{"formula": "AlGaSb4Sc2", "sg": "P4/mmm", "xc": "PBE", "ρ_calc [g/cm3]": 5.491, "average nearest-neighbor distance ⟨dNN⟩ [angstrom]": 2.905, "a [angstrom]": 4.106, "unit cell dimension c [angstrom]": 12.09, "mean bond length between the Sb site and its 6 nearest neighbours [angstrom]": 2.944}
{"formula": "HfLuMg6", "sg": "P-6m2", "xc": "PBEsol", "enthalpy of formation [eV/atom]": 0.08}
{"formula": "BaSrMgO3", "sg": "Imm2", "xc": "PBEsol", "ρ_calc [g/cm3]": 5.046, "average nearest-neighbor distance ⟨dNN⟩ [angstrom]": 2.222, "a [angstrom]": 3.618, "cell length b [angstrom]": 4.063, "unit cell dimension c [angstrom]": 13.31, "mean bond length between the Mg site and its 4 nearest neighbours [angstrom]": 2.039}
{"formula": "AlGaSb2", "sg": "Pmc2_1", "case": "+5.4% shear, axes [100] and [010]", "xc": "PBE", "calculated energy gap [eV]": 0.18}
{"formula": "BInPSb", "sg": "Pmm2", "xc": "PET-MAD-S 1.6 (machine-learned potential)", "modulus of rigidity (Hill average) [GPa]": 15.46, "aggregate Young's modulus Y (VRH) [GPa]": 43.09}
{"formula": "Pb4SSe3", "sg": "R-3m", "case": "+2% strain applied along the [11-20] axis", "xc": "PBEsol", "mean atomic volume [Å^3/atom]": 27.9}
{"formula": "GeSc2Se2Te2", "sg": "Imm2", "xc": "PBEsol", "remark": "doubtful: the gap is so narrow that the bands may be inverted", "electron effective mass m* [mₑ]": 0.39}
{"formula": "MnFePt6", "sg": "P4/mmm", "xc": "PBEsol", "mean atomic volume [Å^3/atom]": 14.4}
{"formula": "27R-CSi", "sg": "R3m", "case": "(0001) plane strained biaxially by +2.4%", "experiment": "unstrained CSi (phase not stated): hole mass 1 m_e", "xc": "GFN1-xTB (tight binding)", "harmonic mean of the directional hole effective masses [mₑ]": 0.752}
{"formula": "Sr2SnTiO6", "sg": "P4mm", "case": "on the lattice of Ba2SnTiO6", "xc": "PBE", "remark": "without LO-TO splitting", "highest optical phonon frequency at Γ [cm⁻¹]": 689}
{"formula": "O4SiTi", "sg": "Pmma", "xc": "MACE-MPA-0 (machine-learned potential)", "wavenumber of the lowest-lying optical phonon at the Brillouin zone centre (negative if imaginary) [cm⁻¹]": -104.0}
{"formula": "AgAsAuK4Sb", "sg": "Cm", "case": "(001) plane strained biaxially by +1.5%", "xc": "PBE", "electron effective mass m* [mₑ]": 0.33}
{"formula": "Fe3O6Te", "sg": "R3", "xc": "PBEsol", "mean atomic volume [Å^3/atom]": 10.8}
{"formula": "Ca3Ga8", "sg": "Immm", "case": "+1% biaxial strain in the (001) plane", "xc": "PBEsol", "mean atomic volume [Å^3/atom]": 21.1}
{"formula": "B2CrTi2", "sg": "P4/mbm", "xc": "PBE", "electronic DOS in a window of about ±0.2 eV centered on the Fermi energy [states/eV per atom]": 0.570}
{"formula": "GaAlNP", "sg": "P3m1", "case": "-1.2% uniaxial strain along [11-20]", "xc": "LDA", "remark": "without LO-TO splitting", "highest optical phonon frequency at Γ [cm⁻¹]": 672}
{"formula": "KLaO2", "sg": "R-3m", "xc": "PBE", "remark": "doubtful", "harmonic mean of the directional hole effective masses [mₑ]": 1.401}
{"formula": "NbO6Pb2Sb", "sg": "Amm2", "xc": "RPBE", "harmonic mean of the directional hole effective masses [mₑ]": 0.478}
{"formula": "AlGa2N6Sc3", "sg": "P3m1", "xc": "PBE", "enthalpy of formation [eV/atom]": -1.15}
{"formula": "Se2SnSr", "sg": "R-3m", "xc": "LDA (VWN)", "harmonic mean of the directional hole effective masses [mₑ]": 0.324}
{"formula": "Al3C6Zr4", "sg": "P6_3/mmc", "case": "+3% strain applied along the [0001] axis", "xc": "r2SCAN", "a [angstrom]": 3.332, "unit cell dimension c [angstrom]": 34.03, "ρ_calc [g/cm3]": 5.256, "average nearest-neighbor distance ⟨dNN⟩ [angstrom]": 2.180, "minimum distance from C to its nearest neighbors [angstrom]": 1.924, "longest center-to-vertex distance in the C coordination polyhedron [angstrom]": 2.416}
{"formula": "Ir4Si4Ta2TiZr", "sg": "Pm", "case": "(001)-plane biaxial strain: -3%, cell clamped out of plane", "xc": "PET-OMAD-S (machine-learned potential)", "energy difference ΔE with respect to the unstrained lattice [meV per atom]": 44.10, "average in-plane stress (σxx + σyy)/2 (tensile > 0) [GPa]": -17.15}
{"formula": "Al4AsPSb2", "sg": "Cm", "case": "(100) plane strained biaxially by +1%", "xc": "PBEsol", "calculated energy gap [eV]": 0.34}
{"formula": "BaNbO6SnZr", "sg": "P4mm", "xc": "PBE", "mean atomic volume [Å^3/atom]": 14.4}